B20 CrGe [P213], -3% biaxial strain in the (001) plane, other dimensions held by PBEsol → magnetic moment 0.26 μB per atom
La₂Rh₄FeSb₃ [P4̄m2, no. 115] by HSE03 → magnetic moment 0.28 μB per atom
MgCo₂O₃ [Cmmm, no. 65] by HSE06 → magnetic moment 0.33 μB per atom
Ni6Cu2Zn [Fmmm] by LDA+SOC → magnetic moment 0.18 μB per atom
Mg₂MnSe₃ [Imm2, no. 44], UUD spin structure by MS-PBEl → magnetic moment 0.28 μB per atom
Ti₂Co₇ [Fmmm, no. 69] by BEEF-vdW → magnetic moment 0.87 μB per atom
Co₃NiAl₂ [Cm, no. 8], (100) biaxial strain, ε = -1.6% by r2SCAN → magnetic moment 0.80 μB per atom
CrAlF₆ [R3̄, no. 148] by LDA+U → magnetic moment 0.38 μB per atom
Fe5Co2Pd [R3m] by HSE06 → magnetic moment 2.45 μB per atom
Fe₇InCN [F4̄3m, no. 216] by r2SCAN → magnetic moment 1.71 μB per atom
MoMnNi₆ [P6̄m2, no. 187] by N12 → magnetic moment 0.53 μB per atom
V₃Pd₇ [C2/m, no. 12], ferromagnetic order by r2SCAN → magnetic moment 0.55 μB per atom
GaMnIr2 [P4/mmm], spins up-up-down by PBEsol → magnetic moment 0.33 μB per atom
MnFeCo₂₀Pt₂ [Amm2, no. 38] by HSE06 → magnetic moment 1.85 μB per atom
rhombohedral chromium sesquiselenide [R3̄, no. 148], (0001) biaxial strain, ε = -1% by PBEsol → magnetic moment 1.20 μB per atom
CoNi₆Cu₅ [Immm, no. 71] by r2SCAN → magnetic moment 0.42 μB per atom
FeRuGa [P2₁/m, no. 11] by r2SCAN → magnetic moment 0.94 μB per atom
CoNi₂In₃ [P3̄m1, no. 164] by r2SCAN → magnetic moment 0.29 μB per atom
SrFeBi₂O₆ [R3, no. 146], FM configuration by MS-B86bl → magnetic moment 0.40 μB per atom
TlPrS2 [R-3m] by HSE06 → magnetic moment 0.50 μB per atom
TiIrCo4 [F-43m] by vdW-DF → magnetic moment 0.95 μB per atom
FeCoPt₂ [P4/mmm, no. 123], with the lattice vectors of MoCoPt₂ by v2-sregTM → magnetic moment 1.43 μB per atom
Mo₃VS₈ [P6̄m2, no. 187], (0001) biaxial strain, ε = -0.75% by MS-B86bl → magnetic moment 0.08 μB per atom
Co8Pt [I4/mmm], on the lattice of Co8Ni by HSE12s (remark: doubtful: it relaxed to a cell whose proportions differ from the given one's by over 8%) → magnetic moment 1.87 μB per atom